We ran DFT (r2SCAN) on the (001) face of Fe (space group Fm-3m) (8.5 Å thin film) (remark: doubtful) and found that its D(E) averaged from about 0.2 eV below to about 0.2 eV above EF is 2.145 states/eV per atom.
Experiment gives GaN (P63mc) an ionisation energy of 7.5 eV (p-type; sum of electron affinity and band gap). We ran HSE06@PBE on the (10-10) face of wurtzite GaN (8.3 Å thin film) and found that its ionisation energy is 6.5 eV.
When the (001) face of ordered Ge0.5Si0.5O2 (space group P2_1/c) (7.0 Å thin film) is calculated with MACE-MPA-0 (machine-learned potential), the E_surf is 1.5 J m⁻².
We ran PBE+D3 on Zn-site Sb in Zn2SiO4 phase II (1/8 substitution) (remark: doubtful: the moment doesn't fit the electron count, so bands are partly filled on this k-mesh) and found that its total spin moment ms of the cell is 0.887 μ_B and its highest spin moment of any atom is 0.437 μ_B.
We ran DFT (r2SCAN) on the (11-20) face of ordered In0.5Ga0.5P0.5Sb0.5 (space group P3m1) (6.3 Å thin film) and found that its ionisation energy is 5.1 eV.
When the (110) face of PdFe3 (space group Fm-3m) (8.3 Å thin film) is calculated with DFT-PBEsol, the vacuum work function is 4.8 eV.
We ran DFT (LDA) on a neutral vacancy on the Mo sublattice in ordered W0.5Mo0.5S1.5Se0.5 (space group P3m1) (supercell size: 24 atoms) (remark: doubtful: the moment doesn't fit the electron count, so bands are partly filled on this k-mesh) and found that its total spin moment ms of the cell is 0.763 μ_B and its highest spin moment of any atom is 0.073 μ_B.
We ran PET-OMAD-S (machine-learned potential) on ordered Sc0.75Al0.125In0.125N (space group Pmm2) and found that its E_form is -1.7 eV per atom.
When a neutral vacancy on the As sublattice (site 1 of 2) in TiP-type ZrAs (supercell size: 32 atoms) is calculated with DFT (LDA), the D(E) averaged from about 0.4 eV below to about 0.4 eV above EF is 0.481 states/eV per atom.
We ran DFT (LDA) on Ba substituting for Sr in Sr (space group Fm-3m) (1 in 27) (remark: doubtful: it includes the strain energy of another functional's geometry) and found that its substitution energy E_sub is 0.0 eV.
When Li4PCl (space group R-3m) is calculated with DFT-PBE, the C33 is 36.61 GPa and the C44 is 11.47 GPa.
We ran DFT-PBE on a neutral vacancy on the Ge sublattice (site 5 of 5) in Ge5Si7 (space group P1) (24-site supercell, μ_Ge at the Ge-rich limit) (remark: doubtful) and found that its defect formation energy is 2.9 eV.
When a neutral W-on-Nb antisite in NbW2Mo2C5 (space group P3m1) (supercell size: 40 atoms) is calculated with DFT-PBEsol, the D(E) averaged from about 0.4 eV below to about 0.4 eV above EF is 0.298 states/eV per atom.
In experiments on Co (Fm-3m), the saturation moment per atom is 1.7 μB (fcc, approximate value). We ran DFT-PBE on fcc Co and found that its net magnetic moment μ is 1.7 Bohr magnetons per atom.
We ran DFT (r2SCAN) on ordered Hf0.25Zr0.25Ti0.5O2 (space group P2) (remark: doubtful: it includes the strain energy of another functional's geometry) and found that its enthalpy of mixing ΔH_mix from the Pnc2 end members ZrTiO4 and HfTiO4 is 0.558 meV per atom.
When a two-dimensional crystal of ZnSiTe3 (space group R3m) (layer count 3) is calculated with DFT (LDA), the D(E) averaged from about 0.2 eV below to about 0.2 eV above EF is 0.476 states/eV per atom.